PBE predicts that the (101) surface of ScMo2Ga4 (I4/mmm) (4.1 Å film) has an electron work function of 4.60 eV. PBE predicts that a (0001)-oriented surface of GaMoSi (P3_212) (thickness t = 11.0 Å) has an electron work function of 4.11 eV. r2SCAN gives the (10-10) surface of WN (P63mc) (7.5 Å film) an electron work function of 4.33 eV. Experimentally, WN (phase not stated) has a work function of 5 eV (capacitor top electrode material). LDA gives a two-dimensional (2D) nanosheet of NbS4W (Cm) (1-layer-thick film) an electron work function of 6.13 eV.